ZrO2:Ge (Pca2₁, Ge on 6.25% of cation sites), (111) epitaxial film, biaxial strain of -1%, alloy modelled by one Zr30Ge2O64 SQS, spatially uniform switching via a tetragonal structure; r²SCAN (remark: the same calculation in r2SCAN+rVV10 missed its lab check; real films switch at far lower fields); intrinsic coercive field from the maximum slope of the switching path, forward 9.6 MV/cm; intrinsic E_c from the steepest slope of the path (backward) 8.0 MV/cm
MgF2(110) surface, reaction MgCl* + F* + SiCl4(g) → MgCl2* + SiFCl3(g) at a top Mg atom (originally bonded to 5 F), cell area 1.58 nm²; ωB97M-V//r2SCAN+rVV10 (remark: not checked against measurements; a state may be metastable); ligand uptake energy (negative = exothermic) -0.30 eV
β-Si3N4(0001) with 6.0 Cl and 6.0 NH per nm², band of the N-H stretch of weakly hydrogen-bonded NH bonded to two Si (9 modes per cell), simulation cell of 1.5 nm²; r2SCAN+rVV10 (remark: not checked against measurements); IR band intensity per simulation cell (electric field along the surface normal) 95 km/mol
the aqueous equilibrium [HfF(OH)3(H2O)2] ⇌ [HfF(OH)4(H2O)]⁻ + H⁺; DLPNO-CCSD(T)/CBS//B3LYP-D4 plus ωB97M-V/SMD solvation with no outer waters and a literature proton hydration energy (remark: the same calculation in ωB97M-V/SMD missed its lab check; the method's mean absolute error on like measurements is 4.4 log units); acidity constant pK_a at 25 °C 9.1